Simulation summary

[r²SCAN+SOC] AlB2-type CrB2, +2.25% shear strain between [1-100] and [11-20]: magnetic moment = 0.67 μ_B/atom
[mBEEF] Pd4Ni in Immm, on the lattice of Rh4Ni: magnetic moment = 0.48 μ_B/atom
[DFT-HSE06] Co3Ni in P-6m2 (remark: doubtful: the cells may be in different spin or electronic states, so their differences needn't come from the stated change): magnetic moment = 1.62 μ_B/atom
[DFT-r2SCAN] TiAg in Pmma, +2.4% biaxial strain in the (010) plane, other dimensions held: magnetic moment = 0.71 μ_B/atom
[DFT-HSE06] CaVO3 in R3c, on the lattice of CaNbO3: magnetic moment = 0.20 μ_B/atom
[PBEsol+SOC] MgMn2O3 in Immm, on the lattice of MgCu2O3: magnetic moment = 1.52 μ_B/atom
[DFT (LDA)] Mn2Fe4AlIn5 in I4/mmm: magnetic moment = 1.07 μ_B/atom
[r²SCAN+rVV10] FePd2Cu in P4/mmm, +1.5% uniaxial strain along [001]: magnetic moment = 0.94 μ_B/atom
[DFT-PBEsol] LaY2TiO in P4/mmm, on the lattice of LaY2ZrO: magnetic moment = 0.08 μ_B/atom
[DFT-r2SCAN] CuSnO3 in Pnma: magnetic moment = 0.20 μ_B/atom
[DFT-HSE06] MgVO3 in Cmcm, +0.8% biaxial strain in the (100) plane: magnetic moment = 0.20 μ_B/atom
[DFT-PBEsol] MgNiO2 in Pmmm: magnetic moment = 0.00 μ_B/atom
[DFT-r2SCAN] Er2In2S in R-3m: magnetic moment = 1.07 μ_B/atom
[HSE12s] MnIrGa in I4mm, on the lattice of MnCoGa: magnetic moment = 1.67 μ_B/atom
[DFT-r2SCAN] Pt7Ni2 in P-31m, +2.4% biaxial strain in the (11-20) plane: magnetic moment = 0.45 μ_B/atom
[DFT (LDA)] FeN2 in Pnnm: magnetic moment = 0.00 μ_B/atom